Simulation summary

At the r2SCAN (VASP, free layers: 2, k points: 12, layers: 4, spin orbit: False) level, O/Ir/Ru/Ir(111) at -3.8% strain shows an adsorption energy E_ads of O at 1/4 monolayer of -1.35 eV, a ΔE_ads(O, 1/4 → 1/2 ML) of -0.945 eV, a ΔΦ at 1/4 ML of 0.34 eV and an O–surface stretching frequency at 1/4 ML of 534 cm^-1. According to BEEF-vdW (VASP, free layers: 2, k points: 12, layers: 6, spin orbit: False), O/Os(0001) has an adsorption energy E_ads of O at 1/4 monolayer of -2.57 eV, a ΔE_ads(O, 1/4 → 1/2 ML) of -1.93 eV, a ΔΦ at 1/4 ML of -0.07 eV and an O–surface stretching frequency at 1/4 ML of 494 cm^-1. At the r2SCAN (VASP, relaxed) level, the Sb-doped a-Ti0.50Si0.50/Si contact (sample 1, dopant on Si site 4 in plane 4, with 4 Si neighbors) shows a segregation energy relative to the bulk of -0.398 eV, a change in electron Schottky barrier height of -0.398 eV and an added volume ΔV from the dopant of 9.00 Å3. According to LDA (CP2K, unrelaxed, basis: double-ζ polarised, transmission mesh ang: 130), a Σ13(510) grain boundary in molybdenum with carbon segregated to interstitial site 1 has a specific resistance γ_R of 0.6282 fΩ m². According to r2SCAN (CP2K, relaxed), the N diffusion hop along the C–O–Si⁴⁺ path with C on one Si⁴⁺ site in a-SiO2 (model A, across 1, ∠Si–O–Si = 119°) has a formation energy referenced to the atom in crystalline Si of 1.51 eV, an E_final − E_initial for the jump of 0.844 eV and an energy barrier for the hop of 2.36 eV. At the PET-MAD (a learned potential) level, the Mo Σ5(100) twist GB, configuration 2, with a tight-site vacancy shows a ΔE_seg per defect of -1.63 eV, a GB energy of 2.60 J/m2 and an excess volume per unit grain boundary area of 0.265 Å. At the PET-MAD (a learned potential) level, a (11-23) grain boundary in Ru, second form, with S in hole 2 shows a ΔE_seg per defect of -1.37 eV, a GB energy of 1.01 J/m2 and an excess volume per unit grain boundary area of 0.721 Å. According to a tunnelling model on HSE06 with spin–orbit coupling, the Ga-doped a-Ti0.50(Si,Ge)0.50/Si0.5Ge0.5 contact (wide sample 3, dopant on Si site 3 in plane 5, coordination: 1 Ge + 3 Si) has a log₁₀(ρ_c in Ω·cm²) of -9.16. At the PET-MAD (a learned potential) level, chemisorbed O on 1 ML of Ir on Os-covered Re(0001) strained by -4.2% shows an adsorption energy E_ads of O at 1/4 monolayer of -2.32 eV, a ΔE_ads(O, 1/4 → 1/2 ML) of -1.93 eV, an O adsorption energy (θ = 1/2 → 1 ML) of -0.215 eV and an O–surface stretching frequency at 1/4 ML of 523 cm^-1. At the r²SCAN level, Al for Si in the film (site 5, with 6 Ti and 2 Si as neighbours) at a contact of amorphous Ti0.50Si0.50 on Si, sample 6 shows an added volume ΔV from the dopant of 0.816 Å3, a residual ΔE after dopant removal of 0.00060 eV and a magnitude of the residual volume change ΔV_res after dopant removal of 0.16 Å3. At the PET-MAD (a learned potential) level, the Rh Σ5(210) grain boundary with substitutional B at the tight site shows a ΔE_seg per defect of -1.05 eV and an excess volume per unit grain boundary area of 0.564 Å. According to r2SCAN (our DFT code, unrelaxed), the tin dopant replacing silicon at site 1 of plane 1, next to 3 Ti, 2 Ge and 1 Si atoms, at the interface between Si0.5Ge0.5 and amorphous Ti0.62(Si,Ge)0.38 (sample 3) has a segregation energy relative to the bulk of -0.305 eV and a change in electron Schottky barrier height of -0.0142 eV. At the PET-MAD (a learned potential, unrelaxed) level, sample 1 of the a-Ti0.62(Si,Ge)0.38/Si0.5Ge0.5 contact stack with P-for-Si substitution at film site 2 (next to 5 Ti and 2 Ge) shows a segregation energy relative to the bulk of -0.992 eV. According to PET-MAD (a learned potential), O adsorbed on monolayer Co on Pt(111) has an adsorption energy E_ads of O at 1/4 monolayer of -4.89 eV, a ΔE_ads(O, 1/4 → 1/2 ML) of -4.57 eV, an O adsorption energy (θ = 1/2 → 1 ML) of -4.16 eV and an O–surface stretching frequency at 1/4 ML of 403 cm^-1. According to HSE06 (VASP, on relaxed structures, arrangements: 3), the Ba diffusion jump across site 22 along the 141° Si3+–O–Si4+ linkage in model A of the (111) Si/SiO2 interface at a strain of -2.4% has a formation energy referenced to the atom in crystalline Si of -4.47 eV and an E_final − E_initial for the jump of 0.895 eV. At the PET-MAD (a learned potential) level, O/Zr(0001) after exposure to 300 L of O2 at 600 K shows a differential E_ads(O) at final coverage of -6.46 eV and an average O adsorption energy of -6.82 eV.